Computed values

* orthorhombic Ba1 La2 S4 [Pnma]: r²SCAN+rVV10 calculated band gap 2.2 eV
* monoclinic Ce1 Rb2 S4 Sc1 [P2/m]: HSE06 calculated direct band gap 2.55 eV
* monoclinic C2 Mn1 N2 S2 [C2/m]: r²SCAN+rVV10 me* at 12° from a 1.2 m_e, electron effective mass along the b axis 1.9 m_e, me* (12° from c*) 4.8 m_e
* monoclinic I1 In2 Li1 S3 [Cm]: r²SCAN + SOC spin splitting of the valence band 0.00 meV, linear-in-k valence-band spin-splitting parameter 0.17 eV Å, spin splitting ΔCB 0.00 meV, spin-splitting parameter α of the conduction band 0.20 eV Å
* monoclinic Cr1 Mg1 O7 P2 [C2]: r²SCAN+U mean Bader effective charge QB of Mg 1.79 e, mean Bader effective charge QB of Cr 1.55 e, mean Bader effective charge QB of P 3.90 e, mean Bader effective charge QB of O -1.59 e
* CrVMoO6 [P42nm]: r²SCAN+U electron effective mass m* 1.10 m_e
* orthorhombic Au1 Fe1 Ni1 [Imm2]: r2SCAN CIE L* 85, CIELAB a* -2, CIELAB yellow-blue coordinate b* 6, CIELAB chroma C* 6
* trigonal Al2 O3 [P-31c]: r2SCAN electron eff. mass (ab plane) 0.40 m_e, electron effective mass along the c axis 0.44 m_e
* tetragonal Li4 Sn1 Tl3 [I4/mmm]: r2SCAN interband ε2 at 0.5 eV 163, interband ε2 at 0.75 eV 147, interband ε2 at 1 eV 38, interband ε2 at 1.25 eV 22, interband ε2 at 1.5 eV 14, interband ε2 at 2 eV 5.6
* monoclinic C10H8Br2Fe [P21]: r²SCAN+rVV10 modulus of rigidity 6.6 GPa, Young's modulus (Y) 16.7 GPa, Poisson's coefficient ν 0.26, ρ 2.42 g cm⁻³, bulk modulus (K) 11.6 GPa, universal anisotropy index A^U 1.6
* tetragonal Ho2 Pb1 Pd2 [P4/mbm]: r2SCAN partial DOS of Ho 5d states at EF per eV and Ho atom 0.71, partial DOS of Pd 4d states at EF per eV and Pd atom 0.14, partial DOS of Pb 6s states at EF per eV and Pb atom 0.029, partial DOS of Pb 6p states at EF per eV and Pb atom 0.43
* triclinic Cr1 Li4 O12 Sb1 W2 [P1]: r²SCAN+U m* of holes at 6° from the normal to (100) 2.0 m_e, hole effective mass at 6° from the b axis 5.8 m_e